Crystal & Symmetry & System & Theory & Remark & Result \\
\hline
wurtzite zinc(II) oxide & P63mc, No. 186 & Co(Zn) center, net spin 4 μB at charge +1 and 3 μB at charge 0 & DFT-r2SCAN & such barriers missed their lab check, and real ones can be far lower & classical barrier for electron capture at charge state +1 (configuration-coordinate diagram) 0.00 eV \\
elementary step Ru(CO)4* → Ru(CO)3* + CO* on Ru(0001) in the presence of 3.9 preadsorbed CO per nm² & - & 1.02 nm² cell & harmonic transition-state theory on rev-vdW-DF2 & this method missed its lab check on clean surfaces' barriers; the barrier may be far too high, as the top wasn't joined to the reactant; no saddle, as the path falls straight to the products; may be too fast, as any rise to the separated fragments isn't counted & log₁₀ of the reaction probability per gas-surface collision at 300 °C, without blocking by the layer 0.0 \\
reconstructed clean C54-TiSi2(001) after adsorption of 15.3 S per nm² & - & reaction H2S(g) → S(surface) + H2(g), 1.57 nm² cell & r2SCAN+rVV10 & not checked against measurements; a rebuilt layer, which a real surface needn't reach & mean energy change of the reaction on going from zero to this coverage -1.26 eV \\
HfZrO4 & Pc & Sr on Hf's site, polar orthorhombic phase, Hf and Zr in alternate (001) planes, charge -1, spin 1/2, about C1 symmetry, nucleus: O with 1 Hf at 2.08 Å, 1 O at 2.08 Å, 1 Zr at 2.10 Å and 1 Sr at 2.34 Å, with the most spin & r2SCAN on HSE06 geometries & this charge is never the stable one; in a test radical the isotropic part was over 25% off the all-electron value & ¹⁷O Fermi contact term -84.6 MHz; anisotropic part b of the ¹⁷O hyperfine interaction (A∥ = a_iso + 2b) -91.0 MHz \\
bare anatase TiO2(101) & - & O atom (bonded to C, and to Ti of the surface; accepting an H bond from O) of intact adsorbed acetylacetone (enol), coverage 0.86 per nm² & HSE06 ΔSCF on r2SCAN+rVV10 geometries & not checked against measurements & shift in oxygen 1s binding energy from that of oxygen bonded to carbon in acetylacetone vapor 0.55 eV \\
Si(100)-(2×1), with one I on each dimer atom & - & etch step (*Si)2(*SiI)SiI + I(g) → Si-I-Si, with the radical bridging the two atoms whose bond has parted (I• breaking the Si-Si back bond), 1.18 nm² cell & r2SCAN+rVV10 & this method missed its lab check on barriers; a higher saddle may lie on the way; a lower path may exist; includes the strain of a crowded layer; its electronic state is in doubt; semilocal DFT tends to lower or remove radicals' barriers; the saddle may be that of another motion; without the halogen atom's spin-orbit coupling & ΔE_TS (relative to the separated reactants) 0.99 eV \\
amorphous Hf2Si2O5N2 & - & reaction Si-N + H2 → Si-H + H-N of one molecule with one Si-N bond, at one 1.78 Å bond picked for a low product, with the attacked Si bonded to 3 O and 1 N, and the leaving N to 3 Si at angles of 116° and 120° to the bond, in the product & r2SCAN+rVV10 & a learned potential made the glass & Bader charge on the attacked Si atom 3.11 e; net atomic charge of the leaving N from Bader analysis -2.03 e; net atomic charge of the molecule's attacking H from Bader analysis -0.66 e; atoms-in-molecules (AIM) net charge of the transferred hydrogen 0.50 e \\
SiHF3 on Si-terminated HfSi(210) (b < c < a setting) & - & - & rev-vdW-DF2 & some starts fell apart, so it may be short-lived & ΔE_ZPE upon adsorption -0.01 eV; q_Bader(ads) -0.82 e; adsorbate-induced work function change, one adsorbate per 1.07 nm² 0.66 eV; highest harmonic vibrational frequency of the adsorbate 1484 1/cm \\
the aqueous cleavage of the Si-P bond of SiH2(OH)-PH2 (a cluster model of phosphorus-doped silicon) by OH⁻ with N(CH3)4⁺ & - & 3 further explicit waters, etchant at 1 mol/L, its parts already together, associative path & ωB97M-V/SMD//B3LYP-D4 & this method missed its lab check; in ωB97M-V/SMD it lies below a neighboring minimum, so is no barrier from that side & relative free energy of TS2 at 25 °C (Si-P cleavage, separated reactants taken as zero) -5.8 kJ mol⁻¹ \\
GaAlSb2 & P-4m2, No. 115 & As(i) center, an ordered alloy & r2SCAN+rVV10 with HSE06 band edges & a lower state may be missing; a charge may not be stable; such peaks were too low in GaN & peak emission energy E_em for hole capture at charge -1 (if radiative) 0.42 eV \\
epi-Si0.5Ge0.5 on (001) Si with no strain relaxation & - & Ge vacancy (charge -2; 7.8 Å into the Si0.5Ge0.5 from the interface; nearest its centre are Si at 1.2 Å, Ge at 2.1 Å and Si at 2.1 Å) in a stack & PBEsol on HSE06 geometries & atoms' shifts narrowly missed their lab check; one small model of the interface & Ge 2p ΔBE due to the defect (initial state, single atom, r = 3.8 Å from the defect centre) -0.37 eV; defect-induced Si 2p core-level binding energy shift (initial-state approximation, mean of 2 atoms at 3.8 Å from the defect centre, lower-valued of 2 groups there) -0.49 eV; defect-induced initial-state Si 2p binding-energy shift for one atom 3.8 Å from the defect center (higher-valued of 2 site types at that distance) -0.28 eV; change in Si 2p binding energy on introducing the defect (initial-state model, 2-atom average at 3.9 Å from the defect centre) -0.48 eV; change in Ge 2p binding energy on introducing the defect (initial-state model, 2-atom average at 4.0 Å from the defect centre) -0.50 eV; Ge 2p ΔBE due to the defect (initial state, single atom, r = 4.4 Å from the defect centre) -0.35 eV \\
amorphous In-Ga-Zn oxide (In:Ga:Zn = 5:1:3) & - & In atom (bonded to 6 O; 3.95 Å from the defect) at an O vacancy with one H 2.5 Å away (charge -1; as H on metal; the missing O was bonded to 2 In, 1 Ga and 1 Zn; the metals nearest to the vacant site are In at 1.8 Å, In at 1.9 Å, In at 2.7 Å, In at 3.3 Å and Ga at 3.6 Å) & DFT-r2SCAN & not checked against measurements; a learned potential made the glass; it may ionize in a larger cell; metals trap two of the electrons, and in HSE06 such forms are almost never as stable as charge +1; without the cell's charged background, about 0.2 eV higher per unit of positive charge; with the core hole its sign may differ & In 1s XPS binding energy shift (initial-state approximation) referenced to the mean of all In sites in the defect-free film -0.45 eV; In 1s BE shift (initial state only, same atom, defective minus pristine) 0.01 eV \\
Si-N cleavage reaction in silicon nitride wet etching by aqueous OH⁻ (model cluster SiF3-NHSiH3) & - & 1 further explicit water, etchant at 1 mol/L, associative path & r2SCAN-D4/SMD//B3LYP-D4 & this method missed its lab check; with so few waters the barrier may be far off; ωB97M-V's Si-N barriers are far below those from measured etch rates & activation free energy at 25 °C (largest rise from the reactants or any earlier minimum) 59.6 kJ mol⁻¹; log10 of the Eyring rate constant per bond (s⁻¹) at 25 °C and 1 M etchant 2.4 \\
amorphous In-Ga-Zn oxide (In:Ga:Zn = 2:1:3) & - & O atom (bonded to 3 In and 1 Ga at 1.89 to 2.43 Å), defect-free, quenched sample 4 & HSE06 on r2SCAN geometries & such values missed their lab check; a learned potential made the glass & ¹⁷O quadrupolar coupling constant C_Q 3.49 MHz \\
ferroelectric Pca2_1 HfO2(111) film sandwiched between Ru(0001) electrodes under short-circuit conditions & - & 6 cation planes thick, hcp Ru strained to fit the film, abrupt single-domain model, polarization counted from cubic fluorite, with 1 O added for each outermost cation at its top interface, polarized away from the top interface, planes counted from the interface that the polarization points away from & r2SCAN+rVV10 & not checked against measurements & mean Bader charge per cation in cation plane 1 2.64 e; mean Bader charge per cation in cation plane 2 2.66 e; mean Bader charge per cation in cation plane 3 2.66 e; mean Bader charge per cation in cation plane 4 2.66 e; mean Bader charge per cation in cation plane 5 2.66 e; mean Bader charge per cation in cation plane 6 2.53 e \\
InMe3 adsorbed on diamond(111), with one H on each top C atom & - & coverage 1.14 per nm², intact & r2SCAN+rVV10 & - & deformation energy of the substrate 0.00 eV; adsorbate contribution to the deformation energy 0.02 eV; interaction energy between the distorted adsorbate and distorted surface -0.54 eV; nonlocal vdW term of the adsorption energy -0.37 eV \\
H-precovered InN(0001) & - & reaction GeH4(g) + H* → GeH3* + H2(g) (exchange with a surface group; the molecule's H atom bonds to the surface group's H atom, and the rest of the molecule stays on the surface) at a surface In atom, H on three top atoms in four, 1.30 nm² cell & HSE06-D3(BJ)//r2SCAN+rVV10 & not checked against measurements & barrier height referenced to the adsorbed state 0.83 eV; energy of the transition state above the separated reactants 0.19 eV; backward barrier from the adsorbed products 0.94 eV \\
In-Ga-Zn oxide (amorphous, 3:1:1 metal atomic ratio) & - & O atom (neighbours Zn at 2.07 Å (which has 4 O), In at 2.10 Å (5 O), In at 2.27 Å (4 O), In at 2.29 Å (6 O); 1.7 Å from the defect) at an O vacancy (charge +2; the missing O was bonded to 2 In and 2 Zn; nearest metals In at 2.0 Å, In at 2.2 Å, Zn at 2.6 Å, Zn at 2.9 Å and Zn at 3.1 Å) & LAK on r2SCAN geometries & such values missed their lab check; a learned potential made the glass; includes a lasting rearrangement of the glass & ¹⁷O quadrupolar coupling constant C_Q 1.40 MHz; electric field gradient asymmetry parameter 0.83 \\
hafnon (hafnium orthosilicate) & - & Sb(Hf) center, net spin 1 μB at charge -2 and 0 μB at charge -3 & HISS & one charge is never the lowest (negative U); a lower electronic state was found; such values missed their lab check & ΔE_rel at q = -2, initial geometry q = -3 2.99 eV; ΔE_rel at q = -3, initial geometry q = -2 1.63 eV \\
protonolysis reaction MoCl5(g) + CH3CH2OH(g) → Mo(CH3CH2O)Cl4(g) + HCl(g) & - & - & ωB97X-D3(BJ) & - & r(Mo–O) for the bond formed in the first product 1.76 Å; Mayer bond index for the Mo-O bond formed in the first product 1.20; Hirshfeld stockholder charge on the first product's molybdenum atom 0.72 e; H–Cl internuclear separation for the new bond in the second-listed product 1.28 Å; MBO of the newly formed H–Cl bond in product 2 0.99 \\
gaseous Cu(nacnac)(C2H4) & - & name: (N,N'-dimethyl-2,4-pentanediiminato)(ethylene)copper & PBE0-D3(BJ)//ωB97X-D3(BJ) & not checked against measurements; the ion is at best metastable & adiabatic electron affinity including structural rearrangement of the anion -0.61 eV; anion VDE (rearranged anion structure) 1.57 eV \\
polar orthorhombic (Pca21) ZrO2 with Na on 6.25% of the cation sites and compensating vacancies on 4.69% of the O sites & - & stress-free, one quasi-random Zr30Na2O61 cell & r2SCAN+rVV10 & - & volume per cation 34.12 Å³; d_polar, anion average, referenced to fluorite sites 0.252 Å \\
Me-amd adsorbed on Si-terminated NiSi2(111) precovered with 5.2 CH3 per nm² & - & 1.15 nm² cell, Me-amd: N,N'-dimethylacetamidinate & RPBE//rev-vdW-DF2 & the same calculation in rev-vdW-DF2 missed its lab check on clean surfaces & E_f [CH4(g)/NH3(g)/H2(g) reference] 5.87 eV; ΔE_ads relative to the clean surface (positive = weaker adsorption) 0.97 eV \\
(101) surface of α-cristobalite SiO2 with 4.9 Q³ silanols/nm² & - & band of the O-H stretch of hydrogen-bonded OH bonded to Si (the lower in wavenumber of 2 such; one mode per cell) at the reacting site before the step Ta-O-H* + HfCl4 → Ta-O-HfCl3* + HCl (earlier: TaCl5 binds at O-H and loses Cl as HCl, then H2O replaces the grafted group's Cl with OH, releasing HCl (four times)), 1.6 nm² cell & r2SCAN+rVV10 & not checked against measurements & out-of-plane IR intensity per cell 280 km/mol \\